First-principles data

When Sc5Ge2 [P-1] is calculated with r2SCAN, the site magnetic moment (max.) is 0.32 μB, the magnetic polarization J is 0.00 T, the magnitude of the spin polarization at the Fermi level is 0.00 % and the energy by which FM order is favored over the best competing order is -7 meV per magnetic atom.